Computed values

| compound | symmetry | case | theory | remark | result |
|---|---|---|---|---|---|
| PtRb<sub>3</sub>O<sub>4</sub> | I4/mmm | neutral V<sub>O</sub>, supercell size: 32 atoms | HSE12s | doubtful: the run may have ended in a false, metastable or unconverged electronic or spin state | average DOS within approximately ±0.4 eV of the Fermi level 0.446 states/eV per atom |
| CoPt3Ni4 | P4/mmm | Fe substituting for Pt (site 1 of 2), 16.7% Fe | LDA | - | average DOS within approximately ±0.4 eV of the Fermi level 1.355 states/eV per atom; electron spin polarization in an energy window around E<sub>F</sub> -35.74 %; total spin magnetic moment of the cell 12.2 μB; maximum site-projected spin moment 2.867 μB |
| ZnNi<sub>4</sub>O<sub>8</sub> | R-3m | Ir<sub>Ni</sub> (site 1 of 2), site fraction 1/8 | r2SCAN-L | not the ground state; doubtful: the cells may differ in a second way, such as a distortion that only some of them made, so their differences needn't come from the stated change | average DOS within approximately ±0.4 eV of the Fermi level 0.340 states/eV per atom; electron spin polarization in an energy window around E<sub>F</sub> 28.37 % |
| Ti<sub>3</sub>Ta<sub>2</sub>C<sub>5</sub> | R-3m | N<sub>C</sub> (next to 6 Ti), site fraction 1/20 | r2SCAN+SOC | - | average DOS within approximately ±0.4 eV of the Fermi level 0.260 states/eV per atom |
| Sn<sub>2</sub>Ti<sub>2</sub>Sc<sub>2</sub>O | I4/mmm | - | vdW-DF-C09 | - | average DOS within approximately ±0.4 eV of the Fermi level 0.860 states/eV per atom |
| A15 AuNb<sub>3</sub> | - | La<sub>Nb</sub>, with 16.7% lanthanum | optB88-vdW | - | average DOS within approximately ±0.4 eV of the Fermi level 1.002 states/eV per atom |
| ZrY<sub>14</sub>La | P4/mmm | - | LDA | - | average DOS within approximately ±0.4 eV of the Fermi level 1.608 states/eV per atom |
| CoCrGe | P6<sub>3</sub>/mmc | Al<sub>Ge</sub>, site fraction 1/12 | PBEsol | - | average DOS within approximately ±0.4 eV of the Fermi level 1.084 states/eV per atom; electron spin polarization in an energy window around E<sub>F</sub> 28.39 %; total spin magnetic moment of the cell 26.41 μB; maximum site-projected spin moment 1.639 μB |
| In<sub>2</sub>Cu<sub>3</sub>Pd<sub>4</sub> | C2/m | - | BEEF-vdW | - | average DOS within approximately ±0.4 eV of the Fermi level 0.357 states/eV per atom |
| A15 IrV<sub>3</sub> | - | W<sub>Ir</sub>, site fraction 1/8 | PBEsol | - | average DOS within approximately ±0.4 eV of the Fermi level 0.789 states/eV per atom |
| ZnMg<sub>11</sub>Ba | P-1 | neutral Zn<sub>Mg</sub> (next to 2 Ba, 9 Mg and 1 Zn), supercell size: 26 atoms | vdW-DF3-opt1 | - | average DOS within approximately ±0.4 eV of the Fermi level 0.467 states/eV per atom |
| Au<sub>3</sub>Pd<sub>12</sub>Mn | P4/mmm | neutral V<sub>Au</sub> (site 2 of 2), supercell size: 32 atoms | OFR2 | - | average DOS within approximately ±0.4 eV of the Fermi level 1.158 states/eV per atom; electron spin polarization in an energy window around E<sub>F</sub> 0.44 %; maximum site-projected spin moment 4.057 μB |
| hexagonal ZrO | P-62m | Lu substituting for Zr (6-fold site), 1 in 18 | r2SCAN | - | average DOS within approximately ±0.4 eV of the Fermi level 0.128 states/eV per atom |
| Al<sub>2</sub>Cu<sub>2</sub>Co | I4/mmm | - | OFR2 | - | average DOS within approximately ±0.4 eV of the Fermi level 0.730 states/eV per atom; electron spin polarization in an energy window around E<sub>F</sub> -49.77 %; maximum site-projected spin moment 1.588 μB |
| A15 SnV<sub>3</sub> | - | Ag<sub>V</sub>, site fraction 1/24 | r2SCAN | - | average DOS within approximately ±0.4 eV of the Fermi level 1.023 states/eV per atom |
| RuIr<sub>3</sub>O<sub>8</sub> | Immm | - | PBEsol | - | average DOS within approximately ±0.4 eV of the Fermi level 0.465 states/eV per atom; Hill shear modulus 105.5 GPa; E<sub>VRH</sub> 282.9 GPa; mixing energy relative to RuO<sub>2</sub> and IrO<sub>2</sub> in the P42/mnm structure -8.946 meV per atom; Poisson's ratio (Voigt–Reuss–Hill average) 0.341; polycrystalline longitudinal sound velocity 6.402 km s⁻¹ |